3R-MoSe2, two-dimensional structure, N = 2 layers
functional: PBE+D3(BJ)
remark: doubtful
electron affinity: 3.95 eV

MgCdCl4 (space group P2/c), sheet, 2 layers
functional: LDA
electron affinity: 4.18 eV

alpha-cristobalite SiO2, (001)-oriented surface, film 8.8 angstroms in thickness
functional: vdW-DF-cx
electron affinity: 4.65 eV
experiment: SiO2 (phase not stated): electron affinity = 0.9 eV

In2AlAs3 (space group I-4m2), (100) surface, 8.4 Å film
functional: r²SCAN
electron affinity: 3.88 eV

BiSbSe3 (space group Cc), (010) surface, 14.9 Å film
functional: GGA-PBEsol
electron affinity: 4.18 eV

MgZnBr4 (space group C2/m), two-dimensional structure, N = 3 layers
functional: HSE06@PBE
electron affinity: 3.32 eV

ZrMo2O8 (space group P-3m1), sheet, 1 layer
functional: HSE06@PBE
electron affinity: 4.89 eV

InAlPSb (space group R3m), (11-20)-oriented surface, film 4.3 angstroms in thickness
functional: revTPSS
electron affinity: 3.61 eV